Computed values

* BF₃ + BCl₃ → BClF₂ + BCl₂F ligand-exchange transition state in the gas phase, singlet path, step 1 of 2: ωB97X-D3(BJ) B–F distance (bond broken in the reaction) 1.48 Å, B-F Mayer bond order (bond broken by the reaction) 0.74, B–Cl distance (bond broken in the reaction) 1.91 Å, B-Cl Mayer bond order (bond broken by the reaction) 0.86, r(B–Cl) for the bond made in the reaction 2.09 Å, B-Cl Mayer bond order (bond formed by the reaction) 0.62
* intermediate in the aqueous cleavage of the B-F bond of [B(OH)F2-F]⁻ by water (helped by HF), 3 further explicit waters, etchant at 1 mol/L, dissociative path; at this point: with the bond broken and nothing in its place: B3LYP-D4/C-PCM distance between the central B and the leaving F 2.529 Å
* gaseous BF2Cl, name: chlorodifluoroborane: ωB97X-D3(BJ) r(B-F) (center to ligand) 1.317 Å, B–Cl interatomic distance 1.743 Å, Cl–B–F angle 120 deg, F-B-F bond angle 119 deg
* product adduct in the gas-phase ligand-exchange reaction of PtF₆ with BH₃ to give PtHF₅ and BH₂F, triplet: ωB97X-D3(BJ) r(B–F) for the bond made in the reaction 1.41 Å, B-F Mayer bond order (bond formed by the reaction) 0.88
* gaseous BF3(PH3): PBE0-D3(BJ) B-F internuclear separation (center-ligand) 1.318 Å, B-P internuclear separation (center-ligand) 2.893 Å, IAO net atomic charge on the central boron atom 1.00 e, q_Bader(B), central atom 2.47 e
* intermediate in the gas-phase ligand-exchange reaction TaF₅ + BH₃ → TaHF₄ + BH₂F, singlet, with both the old and the new bonds: ωB97X-D3(BJ) r(B–F) for the bond made in the reaction 1.56 Å, B-F Mayer bond order (bond formed by the reaction) 0.57
* an intermediate of the gas-phase ligand exchange MoF5 + BH3 → MoHF4 + BH2F, doublet, with both the old and the new bonds: ωB97X-V r(B–F) for the bond made in the reaction 1.54 Å, B-F Mayer bond order (bond formed by the reaction) 0.62
* intermediate in the gas-phase ligand-exchange reaction WOF₄ + BH₃ → WH(O)F₃ + BH₂F, singlet, with both the old and the new bonds: ωB97X-V r(B–F) for the bond made in the reaction 1.47 Å, B-F Mayer bond order (bond formed by the reaction) 0.73
* metathesis reaction MoOF₄ + BH₃ → MoH(O)F₃ + BH₂F in the gas phase: ωB97X-D3(BJ) new B–F bond length in the second product 1.32 Å, B-F Mayer BO (bond formed, product 2) 1.21, q_Hirshfeld(B) in product 2 0.26 e
* gaseous BF3(py), py: pyridine: PBE0-D3(BJ) B-F internuclear separation (center-ligand) 1.372 Å, B-N internuclear separation (center-ligand) 1.656 Å, IAO net atomic charge on the central boron atom 0.87 e, q_Bader(B), central atom 2.45 e
* intermediate in the gas-phase ligand-exchange reaction AlF₃ + BH₃ → AlHF₂ + BH₂F, singlet, with both the old and the new bonds: ωB97X-D3(BJ) r(B–F) for the bond made in the reaction 1.60 Å, B-F Mayer bond order (bond formed by the reaction) 0.51
* the intermediate in the aqueous cleavage of the B-F bond of [B(OH)2F-F]⁻ by water (helped by HF), 3 further explicit waters, etchant at 1 mol/L, dissociative path; at this point: with the bond broken and nothing in its place: B3LYP-D4/C-PCM distance between the central B and the leaving F 3.871 Å
* gaseous BF3(SMe2): PBE0-D3(BJ) B-F internuclear separation (center-ligand) 1.360 Å, B-S internuclear separation (center-ligand) 2.148 Å, IAO net atomic charge on the central boron atom 0.82 e, q_Bader(B), central atom 2.38 e
* gaseous BF2(OH2), name: aquadifluoroboron: ωB97X-D3(BJ) r(B-F) (center to ligand) 1.341 Å, B–O interatomic distance 1.849 Å, F-B-F bond angle 118 deg, smallest F–B–O bond angle 100 deg, largest F–B–O bond angle 102 deg
* NbF₅ + BCl₃ → NbClF₄ + BCl₂F ligand-exchange transition state in the gas phase, singlet path: ωB97X-D3(BJ) r(B–F) for the bond being formed 1.98 Å, Mayer bond order of the forming B-F bond 0.27
* Cu (space group Fm3̄m, #225), B-F pair (interstitial B and F on Cu's site), 108-site supercell: r2SCAN distance between the boron and fluorine atoms in the most energetically favorable arrangement found 1.42 Å